NaCl-type LuBi | r2SCAN+rVV10 | mean Bader basin volume (Lu): 16.8 Å³ | mean Bader basin volume (Bi): 41.8 Å³
C$_{10}$H$_{8}$CoN$_{2}$S$_{2}$ [C2/c] | r2SCAN+rVV10 | mean Bader basin volume (N): 13.4 Å³ | mean Bader basin volume (H): 6.2 Å³ | mean Bader basin volume (Co): 12.2 Å³ | mean Bader basin volume (C): 10.8 Å³ | mean Bader basin volume (S): 30.3 Å³
CuAgIn$_{2}$ [Amm2] | DFT (r2SCAN) | mean Bader basin volume (Cu): 16.0 Å³ | mean Bader basin volume (Ag): 19.7 Å³ | mean Bader basin volume (In): 20.7 Å³
La$_{6}$RuAu$_{2}$ [P2$_{1}$/c] | DFT (r2SCAN) | mean Bader basin volume (La): 30.7 Å³ | mean Bader basin volume (Ru): 29.2 Å³ | mean Bader basin volume (Au): 38.6 Å³
ScIr2Si2 [I4/mmm] | DFT (r2SCAN) | mean Bader basin volume (Sc): 11.2 Å³ | mean Bader basin volume (Ir): 21.9 Å³ | mean Bader basin volume (Si): 11.5 Å³
YCo$_{9}$Ge$_{4}$ [I4/mcm] | DFT (r2SCAN) | mean Bader basin volume (Y): 15.2 Å³ | mean Bader basin volume (Co): 11.9 Å³ | mean Bader basin volume (Ge): 14.8 Å³
SrRhBi$_{2}$ [Immm] | r2SCAN+rVV10 | mean Bader basin volume (Sr): 20.2 Å³ | mean Bader basin volume (Rh): 23.9 Å³ | mean Bader basin volume (Bi): 32.1 Å³
ordered Zr$_{0.5}$Ti$_{1.5}$Ge [I4mm] | DFT (r2SCAN) | mean Bader basin volume (Zr): 15.7 Å³ | mean Bader basin volume (Ti): 13.0 Å³ | mean Bader basin volume (Ge): 24.8 Å³
La2Pd4InP3 [P-4m2] | DFT (r2SCAN) | mean Bader basin volume (La): 20.9 Å³ | mean Bader basin volume (Pd): 18.5 Å³ | mean Bader basin volume (In): 18.4 Å³ | mean Bader basin volume (P): 18.6 Å³
YMgAgCd [F-43m] | DFT (r2SCAN) | mean Bader basin volume (Y): 16.7 Å³ | mean Bader basin volume (Mg): 7.4 Å³ | mean Bader basin volume (Ag): 31.4 Å³ | mean Bader basin volume (Cd): 32.3 Å³
CH$_{4}$N$_{8}$O$_{4}$ [Pc] | r2SCAN+rVV10 | mean Bader basin volume (C): 5.1 Å³ | mean Bader basin volume (H): 2.1 Å³ | mean Bader basin volume (O): 14.4 Å³ | mean Bader basin volume (N): 11.7 Å³
KSrPS4 [Pnma] | r2SCAN+rVV10 | mean Bader basin volume (K): 22.2 Å³ | mean Bader basin volume (Sr): 18.6 Å³ | mean Bader basin volume (P): 9.8 Å³ | mean Bader basin volume (S): 32.2 Å³